formula; space group; system; functional; remark; softest optical mode frequency at q = 0 (negative if unstable) [cm^-1]
Hf2ZnGa; Amm2; -; DFT-PBEsol; -; 93.86
MoFe8; I4/mmm; -; DFT (r2SCAN); doubtful; 135.6
In2Se; P-3m1; -1.5% biaxial strain in the (11-20) plane, other dimensions held; DFT (LDA); -; 97.02
YAuZnAl2; I4mm; -; DFT-PBEsol; -; 87.17